DFT results

## MnGaSn (001) (space group I4/mmm, #139)
r²SCAN results
E_vac − E_F: 4.7 eV

## TlAlF4 (space group P4/mmm, #123)
HSE results
theoretical direct band gap: 5.51 eV

## chalcopyrite LiInSe2 (space group I-42d)
HSE results
theoretical direct band gap: 2.57 eV
lab value: LiInSe2 (Pna21): band gap 2.83 eV (298 K)

## Al (space group Fm-3m)
r²SCAN results
theoretical VBM–CBM gap: 0.0 eV
lab value: band gap 0 eV (a metal, no gap)